Computed values

With r²SCAN+U, we obtain for SrCaCo(PO4)2 [P-1, triclinic] a largest atomic moment of 2.58 μB, a magnetisation of 0.00 T and a lead of parallel spins over the best other order of -2 meV per magnetic atom.
Calculations on Sr2Si3O8 [P21/c] with r2SCAN yield a bulk modulus of 45 GPa.
Calculations on an YHfN2(10-14) slab [R-3m, rhombohedral] with r2SCAN (remark: on (10−14), with the saddle 0.19 eV below the gas) yield a barrier to splitting gaseous NH3 in r2SCAN of 0.00 eV.
Calculations on TlCu4Au3O12 [Im-3, cubic] with r2SCAN yield a magnetic moment of 0.00 μB per atom.
With r2SCAN, we obtain for InGaS2 [I4/mcm, tetragonal] a formation energy of -0.72 eV per atom.
With r²SCAN+rVV10, we obtain for SnO(SeO4) [C2/c, monoclinic] a volume of 14.0 Å³ per atom.
Calculations on the (001) surface of SrLaAlO4 [I4mm] with r2SCAN (remark: may be polar) yield a surface energy of 1.10 J/m².
Calculations on the (10-12) surface of CeThO4 [P-3m1] with r2SCAN yield a surface energy of 0.97 J/m².
With the study of adsorption in HSE06 (starting from r²SCAN's structures), we obtain for the (100) surface of BaLu2O4 [Pnma] an adsorption energy of F by HSE06 of -0.24 eV.
With r2SCAN, we obtain for Mg4HfSn4GeF30 [P-1, triclinic] a volume of 13.9 Å³ per atom.
Calculations on Cu6IrO8 [P2/m] with r2SCAN yield a magnetic moment of 0.03 μB per atom.
Calculations on NiCu31Ge4 [Pm, monoclinic] with r2SCAN yield a density of 9.04 g/cm³, an energy above competing phases of 34 meV/atom, a cohesive energy of 3.89 eV/atom and a states at Fermi level of 0.32 per eV per atom.